DFT results

Compound, Symmetry, Functional, Result
Sc6SnGe2S3, C2/m, DFT-r2SCAN, Vzz(Sn) -13.2 ×10²¹ V/m²; Sn quadrupolar asymmetry parameter ηQ 0.91; Vzz(Ge) -2.70 ×10²¹ V/m²; Ge quadrupolar asymmetry parameter ηQ 0.80; Ge NQCC (absolute value) 12.8 MHz; max. NQR freq. (Ge) 2.02 MHz
NaNiHP2O7, P-1, r2SCAN+U, Vzz(Na) 1.05 ×10²¹ V/m²; Na quadrupolar asymmetry parameter ηQ 0.18; Na NQCC (absolute value) 2.64 MHz; max. NQR freq. (Na) 1.33 MHz; Vzz(Ni) 1.66 ×10²¹ V/m²; Ni quadrupolar asymmetry parameter ηQ 0.25
GaMo4Te4S4, F-43m, DFT-r2SCAN, Vzz(Ga) 0.62 ×10²¹ V/m²; Ga quadrupolar asymmetry parameter ηQ 0.31; Ga NQCC (absolute value) 2.58 MHz; max. NQR freq. (Ga) 1.31 MHz; Vzz(Mo) -3.21 ×10²¹ V/m²; Mo quadrupolar asymmetry parameter ηQ 0.59
Y2MgAl2, P4/mbm, DFT-r2SCAN, Vzz(Y) -5.86 ×10²¹ V/m²; Y quadrupolar asymmetry parameter ηQ 0.48; Vzz(Mg) 0.80 ×10²¹ V/m²; Mg quadrupolar asymmetry parameter ηQ 0.00; Mg NQCC (absolute value) 3.87 MHz; max. NQR freq. (Mg) 1.16 MHz
MnNpO4, Cmmm, r2SCAN+U, Vzz(Mn) -3.58 ×10²¹ V/m²; Mn quadrupolar asymmetry parameter ηQ 0.86; Mn NQCC (absolute value) 28.6 MHz; max. NQR freq. (Mn) 7.73 MHz
CuGaCOCl4, P-1, r2SCAN+rVV10, Vzz(Cu) -4.92 ×10²¹ V/m²; Cu quadrupolar asymmetry parameter ηQ 0.18; Cu NQCC (absolute value) 26.2 MHz; max. NQR freq. (Cu) 13.2 MHz; Vzz(Ga) -4.28 ×10²¹ V/m²; Ga quadrupolar asymmetry parameter ηQ 0.23
CsK2TaO4, I-42m, DFT-r2SCAN, Vzz(O) 0.95 ×10²¹ V/m²; O quadrupolar asymmetry parameter ηQ 0.12; O NQCC (absolute value) 0.591 MHz; max. NQR freq. (O) 0.177 MHz
C10H10Br2CdN2S2, Fdd2, r2SCAN+rVV10, Vzz(N) -2.96 ×10²¹ V/m²; N quadrupolar asymmetry parameter ηQ 0.84; N NQCC (absolute value) 1.46 MHz; max. NQR freq. (N) 1.40 MHz; Vzz(Cd) -5.86 ×10²¹ V/m²; Cd quadrupolar asymmetry parameter ηQ 0.46